First-principles data

Crystal  Symmetry  Functional  States at the Fermi level [per eV per atom]
BaSiAs₃  P1  r2SCAN+rVV10  0.18
BaCo₂SbF₈  P1̄  r2SCAN+U  0.69